mBEEF predicts that VPt2SSe5 (space group P3m1, #156) (spin-paired calculation) (remark: doubtful: it includes the strain energy of another functional's geometry) has an energy relative to the ferromagnetic start of 515.2 meV per V atom.
r²SCAN gives Sr2VNbO6 (space group C2/m, #12) (spin-paired calculation) (remark: doubtful: it includes the strain energy of another functional's geometry) an energy relative to the ferromagnetic start of 327.6 meV per V atom.
N12 predicts that Zr3VO (space group Cmcm, #63) (ferromagnetic (001) sheets with alternating magnetization) (remark: doubtful: it includes the strain energy of another functional's geometry) has an energy relative to the ferromagnetic start of 24.10 meV per V atom.
HSE06+D3(BJ) predicts that HfVPt2Se8 (space group P2/m, #10) (ferromagnetic (010) sheets with alternating magnetization) (remark: doubtful: it includes the strain energy of another functional's geometry) has an energy relative to the ferromagnetic start of 37.81 meV per V atom.
HSE12s gives MgV2O4 (space group Cmcm) (spins alternating (010) planes) (remark: doubtful: it includes the strain energy of another functional's geometry) an energy relative to the ferromagnetic start of -25.72 meV per V atom.
DFT-LDA predicts that NbV2S2Se4 (space group P3m1, #156) (spin-paired calculation) (remark: doubtful: it includes the strain energy of another functional's geometry) has an energy relative to the ferromagnetic start of -3.02 meV per V atom.
MS0 gives VSSe (space group Cm, #8) (spin-paired calculation) (remark: doubtful: it includes the strain energy of another functional's geometry) an energy relative to the ferromagnetic start of 181.3 meV per V atom.
mBEEF gives ZrV2Se4Te2 (space group P3m1, #156) (spin-paired calculation) (remark: doubtful: it includes the strain energy of another functional's geometry) an energy relative to the ferromagnetic start of 383.2 meV per V atom.